Compound, Symmetry, Case, Method, Remark, C_Q(⁴⁷Ti) [MHz]
zircon-type HfSiO4, -, "defect pair of Ti on the Hf site and a vacant O site (Ti_Hf–Va_O), charge -2, spin 1, about Cs symmetry, nucleus: Ti with 6 O at 2.21 to 2.55 Å, part of the defect and with the most spin", PBEsol on HSE06 geometries, not checked against measurements, -16.7
rutile TiO2, P42/mnm, "Rh on Ti's site, charge +2, spin 3/2, about C2 symmetry, nucleus: Ti with 6 O at 1.80 to 2.19 Å, 3.07 Å from the atom with the most spin, mean of 2 alike", r2SCAN on HSE06 geometries, not checked against measurements; the ground state is unsure, 20.5